Simulation summary

- an antiparallel bilayer of SnSe2 midway between AbC AcB and AbC BaC stacking, sites lettered from the bottom, anions in capitals, doped by two symmetric gates, carriers at 300 K, atoms held fixed: rev-vdW-DF2 (remark: not checked against measurements) electronic free energy relative to AbC AcB stacking with 3×10¹³ holes per cm² 26.18 meV per unit cell, electronic free energy relative to AbC AcB stacking with 1×10¹³ holes per cm² 26.05 meV per unit cell, electronic free energy relative to AbC AcB stacking with 0.3×10¹³ holes per cm² 25.95 meV per unit cell, electronic free energy relative to AbC AcB stacking with no carriers 25.89 meV per unit cell, electronic free energy relative to AbC AcB stacking with 0.3×10¹³ electrons per cm² 25.34 meV per unit cell, electronic free energy relative to AbC AcB stacking with 1×10¹³ electrons per cm² 24.20 meV per unit cell
- two-layer HfSe₂ in antiparallel alignment with one layer translated half the way from AbC AcB to AbC BaC stacking, sites lettered from the bottom, anions in capitals, doped by two symmetric gates, carriers at 300 K, atoms held fixed: rev-vdW-DF2 with spin-orbit coupling (remark: not checked against measurements) electronic free energy relative to AbC AcB stacking with 3×10¹³ holes per cm² 12.89 meV per unit cell, electronic free energy relative to AbC AcB stacking with 1×10¹³ holes per cm² 13.14 meV per unit cell, electronic free energy relative to AbC AcB stacking with 0.3×10¹³ holes per cm² 13.15 meV per unit cell, electronic free energy relative to AbC AcB stacking with no carriers 13.12 meV per unit cell, electronic free energy relative to AbC AcB stacking with 0.3×10¹³ electrons per cm² 13.15 meV per unit cell, electronic free energy relative to AbC AcB stacking with 1×10¹³ electrons per cm² 13.14 meV per unit cell